When P substituting for S in rock-salt BaS [Fm-3m] (1 in 16) is calculated with GGA-PBEsol, the maximum atom-resolved spin moment is 0.287 μ_B. We ran LDA on the (110) surface of LiPN2 [I-42d] (9.7 Å film) and found that its IP is 6.38 eV. We ran PBE+D3(BJ) on a free-standing 2D crystal of Sn$_2$GeSe$_6$ [C2/m] (1L nanosheet) and found that its IP is 5.77 eV. When the point defect $\mathrm{Si_{C}}$ in HfNb$_2$CN$_2$ [P$\bar{3}$m1] (1/4 substitution) is calculated with GGA-PBE (remark: doubtful: it includes the strain energy of another functional's geometry), the substitution energy E$_{sub}$ is 2.90 eV. We ran GGA-PBEsol on the (10-10) surface of hcp Al [P63/mmc] (7.4 Å film) and found that its surface formation energy is 0.95 J/m². When Al (Fm-3m) is measured, the mean surface energy is 1.08 J/m² (solid at melting point). We ran Tersoff (force field) on the (110) surface of zinc-blende GaAs [F$\bar{4}$3m] (12.2 Å slab) and found that its surface formation energy is 0.92 J/m². In experiments on it, the surface energy is 0.73 J/m² (single crystal, (110) face, indentation bend fracture). When the (100) surface of LaIrSi$_3$ [I4mm] (6.4 Å slab) is calculated with GGA-PBE (remark: doubtful: it includes the strain energy of another functional's geometry), the surface formation energy is 1.28 J/m². We ran GGA-PBEsol on the point defect $\mathrm{Te_{Sb}}$ in ordered In$_{0.5}$Al$_{0.5}$Sb [P$\bar{4}$m2] (1/16 substitution) (remark: doubtful) and found that its substitution energy E$_{sub}$ is 0.00 eV. We ran r²SCAN on the (110) surface of Ti$_2$ZrCN$_2$ [I4/mmm] (6.6 Å slab) and found that its surface formation energy is 1.25 J/m². When the (110) surface of TiRhCoAl [P4mm] (8.5 Å slab) is calculated with GGA-PBEsol (remark: doubtful), the electronic density of states near the Fermi level (within about 0.2 eV) is 0.351 states/eV per atom. When Cd2SSe [R3m] is calculated with WC, the calculated E$_g$ is 0.46 eV. When Ga$_2$AlN$_3$ [P3m1] is calculated with GGA-PBEsol, the mean atomic volume is 11.1 Å3/atom. When the (001) surface of orthorhombic ZnSb (8.1 Å slab) is calculated with HSE06@PBE, the IP is 4.97 eV. When Pb$_2$SnSeTe$_2$ [Imm2] is calculated with GGA-PBEsol (remark: without LO-TO splitting), the highest optical phonon frequency at Γ is 116 cm⁻¹. When a free-standing 2D crystal of Cu$_2$WS$_4$ is calculated with MS2, the electron affinity χ is 4.08 eV. When a free-standing 2D crystal of ordered Al$_{0.25}$Ga$_{0.75}$Te is calculated with r²SCAN, the average nearest-neighbor distance ⟨d$_{NN}$⟩ is 2.555 Å, the vertical distance between the top and bottom atoms is 3.574 Å, the unit cell dimension a is 5.420 Å, the b lattice parameter is 7.928 Å, the average distance from Al to its 4 nearest neighbors is 2.611 Å and the average distance from Ga to its 4 nearest neighbors is 2.640 Å.